Calculated properties

We ran GGA-PBEsol on CuIn2AsSe2 [I-4m2] and found that its polycrystalline shear modulus in the Voigt-Reuss-Hill approximation is 23.36 GPa, its E_Hill is 62.05 GPa, its elastic stiffness constant C11 is 100.0 GPa, its elastic stiffness constant C12 is 31.84 GPa, its elastic stiffness constant C13 is 50.08 GPa and its elastic stiffness constant C33 is 77.13 GPa.
When NiFe₂Rh₆Ti₃ [No. 12] is calculated with PET-OMat-S (machine-learned potential), the polycrystalline shear modulus in the Voigt-Reuss-Hill approximation is 83.70 GPa, the E_Hill is 211.1 GPa, the Poisson's ratio (Voigt–Reuss–Hill average) is 0.261, the speed of sound (longitudinal, polycrystalline) is 5.244 km s⁻¹, the transverse wave speed cT in a polycrystalline solid is 2.981 km s⁻¹ and the Debye characteristic temperature from elastic data is 412.5 K.
When CuPdTi₄ [No. 65] is calculated with PET-OMat-S (machine-learned potential), the polycrystalline shear modulus in the Voigt-Reuss-Hill approximation is 36.81 GPa, the E_Hill is 100.5 GPa, the total energy with respect to the P4/mmm structure is 10.52 meV per atom, the Poisson's ratio (Voigt–Reuss–Hill average) is 0.365, the speed of sound (longitudinal, polycrystalline) is 5.237 km s⁻¹ and the transverse wave speed cT in a polycrystalline solid is 2.415 km s⁻¹.
We ran SevenNet-0 (machine-learned potential) on IrSc₃O [No. 167] and found that its polycrystalline shear modulus in the Voigt-Reuss-Hill approximation is 58.87 GPa, its E_Hill is 148.3 GPa, its elastic stiffness constant C11 is 154.9 GPa, its elastic stiffness constant C12 is 48.27 GPa, its elastic stiffness constant C13 is 82.19 GPa and its elastic stiffness constant C33 is 219.9 GPa.
When SnInTa₆ [No. 200] is calculated with SevenNet-l3i5 (machine-learned potential), the polycrystalline shear modulus in the Voigt-Reuss-Hill approximation is 40.66 GPa, the E_Hill is 113.2 GPa, the elastic stiffness constant C11 is 277.8 GPa, the elastic stiffness constant C12 is 122.1 GPa, the elastic stiffness constant C44 is 25.50 GPa and the Poisson's ratio (Voigt–Reuss–Hill average) is 0.392.
When Cr₃Nb₅ [No. 123] is calculated with PET-OMat-S (machine-learned potential), the polycrystalline shear modulus in the Voigt-Reuss-Hill approximation is 33.56 GPa, the E_Hill is 95.09 GPa, the elastic stiffness constant C11 is 305.8 GPa, the elastic stiffness constant C12 is 137.5 GPa, the elastic stiffness constant C13 is 132.6 GPa and the elastic stiffness constant C33 is 295.7 GPa.
We ran PET-OMat-S (machine-learned potential) on SnNa₂Cl₄ [No. 65] and found that its polycrystalline shear modulus in the Voigt-Reuss-Hill approximation is 7.98 GPa, its E_Hill is 20.28 GPa, its Poisson's ratio (Voigt–Reuss–Hill average) is 0.271, its speed of sound (longitudinal, polycrystalline) is 3.142 km s⁻¹, its transverse wave speed cT in a polycrystalline solid is 1.761 km s⁻¹ and its Debye characteristic temperature from elastic data is 191.6 K.
We ran GGA-PBEsol on AlBa₂SbO₆ [No. 225] and found that its polycrystalline shear modulus in the Voigt-Reuss-Hill approximation is 103.4 GPa, its E_Hill is 255.8 GPa, its elastic stiffness constant C11 is 255.6 GPa, its elastic stiffness constant C12 is 115.4 GPa, its elastic stiffness constant C44 is 134.1 GPa and its Poisson's ratio (Voigt–Reuss–Hill average) is 0.237.
When Zr₃Pb₂O₈ [No. 12] is calculated with SevenNet-l3i5 (machine-learned potential), the polycrystalline shear modulus in the Voigt-Reuss-Hill approximation is 27.95 GPa, the E_Hill is 72.98 GPa, the Poisson's ratio (Voigt–Reuss–Hill average) is 0.306, the speed of sound (longitudinal, polycrystalline) is 3.973 km s⁻¹, the transverse wave speed cT in a polycrystalline solid is 2.102 km s⁻¹ and the Debye characteristic temperature from elastic data is 274.9 K.
When BiSn₄In₂Ni₆Sb [No. 1] is calculated with PET-OMat-S (machine-learned potential), the polycrystalline shear modulus in the Voigt-Reuss-Hill approximation is 41.30 GPa, the E_Hill is 107.9 GPa, the Poisson's ratio (Voigt–Reuss–Hill average) is 0.306, the speed of sound (longitudinal, polycrystalline) is 4.082 km s⁻¹, the transverse wave speed cT in a polycrystalline solid is 2.158 km s⁻¹ and the Debye characteristic temperature from elastic data is 271.3 K.
When Cs4RbAgO2Se [P4/mmm] is calculated with SevenNet-l3i5 (machine-learned potential), the polycrystalline shear modulus in the Voigt-Reuss-Hill approximation is 6.76 GPa, the E_Hill is 18.18 GPa, the elastic stiffness constant C11 is 32.35 GPa, the elastic stiffness constant C12 is 8.70 GPa, the elastic stiffness constant C13 is 12.22 GPa and the elastic stiffness constant C33 is 50.29 GPa.
We ran SevenNet-0 (machine-learned potential) on Sn₃NbS₅Se₃ [No. 8] and found that its polycrystalline shear modulus in the Voigt-Reuss-Hill approximation is 12.84 GPa, its E_Hill is 33.22 GPa, its Poisson's ratio (Voigt–Reuss–Hill average) is 0.294, its speed of sound (longitudinal, polycrystalline) is 3.078 km s⁻¹, its transverse wave speed cT in a polycrystalline solid is 1.664 km s⁻¹ and its Debye characteristic temperature from elastic data is 188.4 K.
When Ga₂ZnW [No. 119] is calculated with GGA-PBEsol (remark: doubtful: differences from other cells or methods may come from unequal k-meshes, smearings or other settings), the polycrystalline shear modulus in the Voigt-Reuss-Hill approximation is 102.5 GPa, the E_Hill is 254.8 GPa, the elastic stiffness constant C11 is 285.3 GPa, the elastic stiffness constant C12 is 151.4 GPa, the elastic stiffness constant C13 is 78.47 GPa and the elastic stiffness constant C33 is 301.8 GPa.
When In₃PAs₂ [No. 164] is calculated with GFN1-xTB (tight binding), the polycrystalline shear modulus in the Voigt-Reuss-Hill approximation is 32.08 GPa, the E_Hill is 86.38 GPa, the elastic stiffness constant C11 is 143.8 GPa, the elastic stiffness constant C12 is 44.29 GPa, the elastic stiffness constant C13 is 88.75 GPa and the elastic stiffness constant C33 is 115.0 GPa.
When Ag₄FeHf₅ [No. 123] is calculated with MACE-MPA-0 (machine-learned potential), the polycrystalline shear modulus in the Voigt-Reuss-Hill approximation is 36.83 GPa, the E_Hill is 99.70 GPa, the elastic stiffness constant C11 is 165.3 GPa, the elastic stiffness constant C12 is 71.17 GPa, the elastic stiffness constant C13 is 100.2 GPa and the elastic stiffness constant C33 is 148.1 GPa.
When Sn₅SeTe₄ [No. 166] is calculated with MACE-MPA-0 (machine-learned potential), the polycrystalline shear modulus in the Voigt-Reuss-Hill approximation is 20.62 GPa, the E_Hill is 52.60 GPa, the elastic stiffness constant C11 is 65.97 GPa, the elastic stiffness constant C12 is 21.15 GPa, the elastic stiffness constant C13 is 31.01 GPa and the elastic stiffness constant C33 is 53.24 GPa.
When AuPd4 [R-3m] is calculated with PET-OMat-S (machine-learned potential), the polycrystalline shear modulus in the Voigt-Reuss-Hill approximation is 37.65 GPa, the E_Hill is 104.5 GPa, the total energy with respect to the I4/mmm structure is 9.53 meV per atom, the Poisson's ratio (Voigt–Reuss–Hill average) is 0.388, the speed of sound (longitudinal, polycrystalline) is 3.972 km s⁻¹ and the transverse wave speed cT in a polycrystalline solid is 1.699 km s⁻¹.
We ran r²SCAN on CsKNaP [P-3m1] and found that its polycrystalline shear modulus in the Voigt-Reuss-Hill approximation is 8.52 GPa, its E_Hill is 20.74 GPa, its elastic stiffness constant C11 is 34.19 GPa, its elastic stiffness constant C12 is 10.56 GPa and its elastic stiffness constant C13 is 8.35 GPa.
We ran MACE-MPA-0 (machine-learned potential) on PbCu₇ [No. 139] and found that its polycrystalline shear modulus in the Voigt-Reuss-Hill approximation is 27.82 GPa, its E_Hill is 76.63 GPa, its elastic stiffness constant C11 is 137.4 GPa, its elastic stiffness constant C12 is 80.13 GPa, its elastic stiffness constant C13 is 96.40 GPa and its elastic stiffness constant C33 is 116.2 GPa.
We ran EAM (force field) on NiPt₂Fe [No. 10] and found that its polycrystalline shear modulus in the Voigt-Reuss-Hill approximation is 54.93 GPa, its E_Hill is 151.5 GPa, its Poisson's ratio (Voigt–Reuss–Hill average) is 0.379, its speed of sound (longitudinal, polycrystalline) is 4.124 km s⁻¹, its transverse wave speed cT in a polycrystalline solid is 1.821 km s⁻¹ and its Debye characteristic temperature from elastic data is 262.6 K.
When Ta3NbW2Pt2 [Pmm2] is calculated with MACE-MPA-0 (machine-learned potential), the polycrystalline shear modulus in the Voigt-Reuss-Hill approximation is 74.72 GPa, the E_Hill is 203.6 GPa, the Poisson's ratio (Voigt–Reuss–Hill average) is 0.362, the speed of sound (longitudinal, polycrystalline) is 4.506 km s⁻¹, the transverse wave speed cT in a polycrystalline solid is 2.093 km s⁻¹ and the Debye characteristic temperature from elastic data is 273.1 K.
When Al₄CuPtLa₂ [No. 38] is calculated with SevenNet-l3i5 (machine-learned potential), the polycrystalline shear modulus in the Voigt-Reuss-Hill approximation is 22.31 GPa, the E_Hill is 60.90 GPa, the Poisson's ratio (Voigt–Reuss–Hill average) is 0.365, the speed of sound (longitudinal, polycrystalline) is 4.056 km s⁻¹, the transverse wave speed cT in a polycrystalline solid is 1.872 km s⁻¹ and the Debye characteristic temperature from elastic data is 227.6 K.
When Hf3Rh5 [Pbam] is calculated with PET-OMAD-S (machine-learned potential), the polycrystalline shear modulus in the Voigt-Reuss-Hill approximation is 67.02 GPa, the E_Hill is 180.7 GPa, the Poisson's ratio (Voigt–Reuss–Hill average) is 0.348, the speed of sound (longitudinal, polycrystalline) is 4.565 km s⁻¹, the transverse wave speed cT in a polycrystalline solid is 2.204 km s⁻¹ and the Debye characteristic temperature from elastic data is 293.9 K.
When SrCuPb [P63/mmc] is calculated with PET-OMAD-S (machine-learned potential) (remark: doubtful: it relaxed to a cell whose proportions differ from the given one's by over 8%), the polycrystalline shear modulus in the Voigt-Reuss-Hill approximation is 10.27 GPa, the E_Hill is 28.06 GPa, the elastic stiffness constant C11 is 67.55 GPa, the elastic stiffness constant C12 is 56.28 GPa, the elastic stiffness constant C13 is 28.95 GPa and the elastic stiffness constant C33 is 26.86 GPa.
When MgSr₂O₂I₂ [No. 12] is calculated with r²SCAN, the polycrystalline shear modulus in the Voigt-Reuss-Hill approximation is 16.02 GPa, the E_Hill is 41.38 GPa, the Poisson's ratio (Voigt–Reuss–Hill average) is 0.292, the speed of sound (longitudinal, polycrystalline) is 3.444 km s⁻¹ and the transverse wave speed cT in a polycrystalline solid is 1.867 km s⁻¹.
We ran PET-OMAD-S (machine-learned potential) on Ga₂TlAg₃Se₆ [No. 12] and found that its polycrystalline shear modulus in the Voigt-Reuss-Hill approximation is 25.05 GPa, its E_Hill is 66.88 GPa, its Poisson's ratio (Voigt–Reuss–Hill average) is 0.335, its speed of sound (longitudinal, polycrystalline) is 3.634 km s⁻¹, its transverse wave speed cT in a polycrystalline solid is 1.810 km s⁻¹ and its Debye characteristic temperature from elastic data is 220.4 K.
We ran SevenNet-0+D3(BJ) (machine-learned potential) on InAl₃P₄S₁₂Se₄ [No. 1] and found that its polycrystalline shear modulus in the Voigt-Reuss-Hill approximation is 10.24 GPa, its E_Hill is 27.20 GPa, its Poisson's ratio (Voigt–Reuss–Hill average) is 0.328, its speed of sound (longitudinal, polycrystalline) is 3.570 km s⁻¹, its transverse wave speed cT in a polycrystalline solid is 1.807 km s⁻¹ and its Debye characteristic temperature from elastic data is 213.6 K.
We ran r²SCAN on SnCuLa₃S₇ [No. 173] and found that its polycrystalline shear modulus in the Voigt-Reuss-Hill approximation is 27.34 GPa, its E_Hill is 70.83 GPa, its elastic stiffness constant C11 is 107.9 GPa, its elastic stiffness constant C12 is 34.45 GPa and its elastic stiffness constant C13 is 47.72 GPa.
We ran EAM (force field) on Co₄Cu₅Pt [No. 156] and found that its polycrystalline shear modulus in the Voigt-Reuss-Hill approximation is 50.14 GPa, its E_Hill is 135.2 GPa, its elastic stiffness constant C11 is 227.4 GPa, its elastic stiffness constant C12 is 136.5 GPa, its elastic stiffness constant C13 is 88.58 GPa and its elastic stiffness constant C33 is 257.6 GPa.
When CuAg₇ [No. 65] is calculated with PET-MAD-S 1.6 (machine-learned potential), the polycrystalline shear modulus in the Voigt-Reuss-Hill approximation is 28.69 GPa, the E_Hill is 77.78 GPa, the Poisson's ratio (Voigt–Reuss–Hill average) is 0.355, the speed of sound (longitudinal, polycrystalline) is 3.547 km s⁻¹, the transverse wave speed cT in a polycrystalline solid is 1.680 km s⁻¹ and the Debye characteristic temperature from elastic data is 220.1 K.
We ran MACE-MPA-0 (machine-learned potential) on CoCuAl [Imma] and found that its polycrystalline shear modulus in the Voigt-Reuss-Hill approximation is 56.82 GPa, its E_Hill is 151.7 GPa, its Poisson's ratio (Voigt–Reuss–Hill average) is 0.335, its speed of sound (longitudinal, polycrystalline) is 5.897 km s⁻¹, its transverse wave speed cT in a polycrystalline solid is 2.939 km s⁻¹ and its Debye characteristic temperature from elastic data is 422.2 K.
We ran PET-OMat-S (machine-learned potential) on VTiZrN₃ [No. 156] and found that its polycrystalline shear modulus in the Voigt-Reuss-Hill approximation is 127.3 GPa, its E_Hill is 325.5 GPa, its elastic stiffness constant C11 is 385.8 GPa, its elastic stiffness constant C12 is 139.1 GPa, its elastic stiffness constant C13 is 193.0 GPa and its elastic stiffness constant C33 is 390.3 GPa.